r²SCAN gives Pb26TeSe27 in I4/mmm, #139 a cell volume per atom of 29.5 A^3/atom. r²SCAN predicts that Ce2AsO2 in I4/mmm, #139 has a heat of formation of -2.97 eV/atom. HSE06 gives In3ScO6 in Ia-3, #206 a calculated minimum direct band gap of 3.60 eV and a calculated SOC-corrected band gap of 3.49 eV. r²SCAN gives Ni5U in F-43m, #216 a density of 11.71 g cm⁻³, an E_compound − E_competing phases of 6 meV atom⁻¹, a cohesive energy Ec of 5.00 eV/atom and a DOS(EF) of 0.60 per eV per atom. Experimentally, it has a density of 11.31 g/cm³ (face-centered cubic). r²SCAN predicts that WB2O6 in Pmn21, #31 has a density of 4.57 g cm⁻³, an E_compound − E_competing phases of 51 meV atom⁻¹ and a cohesive energy Ec of 6.55 eV/atom. HSE06 predicts that Mg3Nd6GeSe14 in P3, #143 (remark: 4f levels left out) has a calculated minimum direct band gap of 2.49 eV. HSE06 predicts that Sn10RhGe4SbO32 in Cm, #8 has a calculated SOC-corrected band gap of 1.70 eV and an E_compound − E_competing phases of 36 meV atom⁻¹. r²SCAN+rVV10 gives a SnGeTeSe(010) slab in Pmc21, #26 a γ_surf of 0.35 J m⁻². r²SCAN gives SnAl3MgN5 in P21, #4 a cell volume per atom of 11.7 A^3/atom. r²SCAN+rVV10 predicts that a BeSr2As2(011) slab in Pmmn, #59 has a VBM depth below vacuum of 2.72 eV. HSE06 gives ZnCd2CuS4 in I-42m, #121 a calculated bandgap of 0.62 eV. r²SCAN gives Nb3HC2O in P-3m1, #164 a total magnetic moment per atom of 0.00 μB per atom.